{"compound": "TiPdSi(0 1 0) surface", "space_group": "Pnma, no. 62", "system": "7.5 Å thick film", "method": "PBEsol+DMFT", "largest paramagnetic-state d-shell local moment at long times [Bohr magnetons]": 0.231, "instantaneous d-shell moment (maximum over sites) [Bohr magnetons]": 1.659, "quasiparticle mass enhancement factor m*/mb": 1.179}
{"compound": "Ba5Sb2O2", "space_group": "C2/m, no. 12", "method": "PBEsol+D3", "mh* (harmonic average over directions) [m_e]": 0.996}
{"compound": "Ca2MgNi2(1 0 0) surface", "space_group": "Immm, no. 71", "system": "8.3 Å thick film", "method": "HSE06 hybrid DFT", "computed electronic band gap [eV]": 0.00}
{"compound": "LaCoSb2(1 0 0) surface", "space_group": "P4/nmm, no. 129", "system": "10.9 Å thick film", "method": "r2SCAN meta-GGA", "magnetic moment per atom [Bohr magnetons per atom]": 0.36}
{"compound": "Hg2Zn5S4Se3", "space_group": "Cm", "system": "neutral Hg vacancy (next to 1 S and 3 Se), 42-atom cell", "method": "DFT (PBEsol)", "computed largest spacing between adjacent energy levels near the Fermi level [eV]": 0.303, "computed highest occupied to lowest unoccupied eigenvalue gap [eV]": 0.000}
{"compound": "Zr6SiSb2", "space_group": "P31m, no. 157", "method": "DFT (PBEsol)", "near-Fermi-level density of states (DOS, window half-width ≈ 0.4 eV) [states/eV per atom]": 0.625}
{"compound": "MgCdZn2O4", "space_group": "P-42m, no. 111", "system": "V_Zn (q = 0), 32-site supercell", "method": "r2SCAN+D3(BJ)", "net μ_spin per cell [Bohr magnetons]": 2, "max. atomic spin moment ms [Bohr magnetons]": 0.313}
{"compound": "Mn3FeNi2", "space_group": "P4/mmm, no. 123", "method": "PBEsol+DMFT", "largest paramagnetic-state d-shell local moment at long times [Bohr magnetons]": 3.496, "instantaneous d-shell moment (maximum over sites) [Bohr magnetons]": 3.660}
{"compound": "InGaPSb", "space_group": "I212121", "system": "neutral P vacancy, 32-atom cell, from the pure elements", "method": "r2SCAN meta-GGA", "defect formation energy [eV]": 2.83}
{"compound": "MgCdHf2Pt3", "space_group": "Pm, no. 6", "method": "PET-MAD-S 1.6 (machine-learned potential)", "atomic volume [Å^3/atom]": 18.8}
{"compound": "CdF2(1 1 0) surface", "space_group": "P42/mnm, no. 136", "system": "10.8 Å thick film", "method": "HSE06 hybrid DFT", "mean distance to the closest neighbouring atom [Å]": 2.192, "film thickness t from the outermost nuclear positions [Å]": 9.928, "shortest nearest-neighbor distance [Å]": 2.141}
{"compound": "HfTi2VSe8", "space_group": "P2/m, no. 10", "system": "2D form, 2-layer stack", "method": "PBEsol+DMFT", "computed electronic band gap [eV]": 0.00}
{"compound": "LiPoO2Br(0 1 0) surface", "space_group": "P21/m, no. 11", "system": "4.1 Å thick film", "method": "HSEsol", "remark": "doubtful: it includes the strain energy of another functional's geometry", "surface energy σ [J/m^2]": 0.36}
{"compound": "FeIr3", "space_group": "Pm-3m, no. 221", "system": "Pt_Ir, doped with 4.17% platinum", "method": "DFT (PBEsol)", "remark": "doubtful", "cell parameter a [Å]": 3.771, "average nearest-neighbor distance at the 12-coordinate dopant site [Å]": 2.685, "ΔV_atom/V_atom [%]": 2.019}
{"compound": "MnFe3Co3(11-20) surface", "space_group": "R3m, no. 160", "system": "4.9 Å thick film", "method": "DFT (PBEsol)", "remark": "doubtful", "magnetic moment per atom [Bohr magnetons per atom]": 1.82}
{"compound": "ZrTi2Fe2Cu", "space_group": "I4mm, no. 107", "method": "MS2", "near-Fermi-level density of states (DOS, window half-width ≈ 0.4 eV) [states/eV per atom]": 0.620}
{"compound": "InAl3AsSb3", "space_group": "Amm2, no. 38", "system": "V_Al (q = 0) (next to 1 As and 3 Sb), 32-atom cell, μi = μi(pure element)", "method": "PET-MAD-S 1.6 (machine-learned potential)", "defect formation energy [eV]": 3.04}
{"compound": "Ca4AuSnN2(0 1 0) surface", "space_group": "Amm2, no. 38", "system": "7.0 Å thick film", "method": "HSE06 hybrid DFT", "computed electronic band gap [eV]": 0.00}
{"compound": "FeRh2S4", "space_group": "I41/amd, no. 141", "system": "V_Rh (q = 0), 28-atom cell, μi = μi(pure element)", "method": "r2SCAN+SOC", "remark": "doubtful: it includes the strain energy of another functional's geometry", "defect formation energy [eV]": 1.74}
{"compound": "CsRb3Pd2H4", "space_group": "Amm2, no. 38", "method": "DFT (PBEsol)", "longitudinal acoustic velocity (polycrystalline average) [km s⁻¹]": 2.445, "polycrystalline shear wave velocity [km s⁻¹]": 1.306, "θD from elastic constants [K]": 151.4}
{"compound": "2H-AgAlO2", "system": "Pt_Al, 1 out of 8", "method": "r2SCAN meta-GGA", "remark": "doubtful", "net μ_spin per cell [Bohr magnetons]": 0.188, "max. atomic spin moment ms [Bohr magnetons]": 0.086}
{"compound": "YGaI4", "space_group": "C2/m, no. 12", "system": "2D form, 2-layer stack", "method": "TASK", "E_vac − E_CBM [eV]": 3.17}
{"compound": "Sc3Ru2Cu", "space_group": "P4/mmm", "system": "(110) surface, 6.8 Å film", "method": "DFT (PBEsol)", "remark": "doubtful", "near-Fermi-level density of states (DOS, window half-width ≈ 0.2 eV) [states/eV per atom]": 0.900}
{"compound": "La2Ni2GeSi", "space_group": "P4mm", "system": "neutral Ge-on-Si antisite, 24-atom cell", "method": "DFT-LDA", "near-Fermi-level density of states (DOS, window half-width ≈ 0.4 eV) [states/eV per atom]": 0.823}